[r²SCAN+rVV10] hydroxylated α-cristobalite SiO2(101) (single silanols, 4.9 OH/nm²), band of the C-H stretch of CH bonded to two C and O (3 modes per cell) at the reacting site after the step O-H* + Hf(OiPr)4 → O-Hf(OiPr)3* + iPrOH, A_cell = 1.6 nm² (remark: the product may have lower forms): average length of the stretching bonds = 1.100 Å, Cartesian spring constant between the bonded atoms along the internuclear axis = 27.8 eV/Å²